First-principles data

crystal  symmetry  case  theory  DOS near E$_{F}$ (about ±0.2 eV) [states/eV per atom]
ordered W$_{0.5}$Mo$_{0.5}$  Cmmm, No. 65  (010) surface plane, 8.9 Å thick film  RPBE  0.812